| Compound | Symmetry | Functional | Lowest zone-center optical phonon frequency (negative if imaginary) [cm-1] |
|---|---|---|---|
| GaAl3N3As | Pm, No. 6 | DFT-PBEsol | 83.88 |